Computed values

When Co2RuScC (P4/mmm) (+1% biaxial strain in the (001) plane) is calculated with r2SCAN meta-GGA (remark: without LO-TO splitting), the highest phonon wavenumber at q = 0 (without LO–TO splitting) is 588 cm⁻¹.
When CaClI (C2/m) (at 2 GPa) is calculated with r²SCAN+D3(BJ) (remark: without LO-TO splitting), the highest phonon wavenumber at q = 0 (without LO–TO splitting) is 259 cm⁻¹.